Simulation summary

With at 1064 nm, r2SCAN carried to HSE06's gap by Miller's rule, we obtain for AgBeAlO3 (R3m) (wavelength: 1064) a maximum phase-matched d_eff at 1064 nm of 1.03 pm/V, a phase-matched second-harmonic figure of merit d_eff²/n³ at a fundamental wavelength of 1064 nm of 0.10 pm²/V², a Kurtz–Perry effective NLO coefficient d_KP at a fundamental wavelength of 1064 nm of 1.13 pm/V and a maximum SHG coefficient d for parallel pump and harmonic polarizations at 1064 nm of 1.52 pm/V.
Calculations on Sr2(BH4)I3 (P3m1, No. 156) (wavelength: 1064) with at 1064 nm, r2SCAN carried to HSE06's gap by Miller's rule yield a maximum phase-matched d_eff at 1064 nm of 2.02 pm/V, a phase-matched second-harmonic figure of merit d_eff²/n³ at a fundamental wavelength of 1064 nm of 0.751 pm²/V², a Kurtz–Perry effective NLO coefficient d_KP at a fundamental wavelength of 1064 nm of 2.38 pm/V and a maximum SHG coefficient d for parallel pump and harmonic polarizations at 1064 nm of 3.31 pm/V.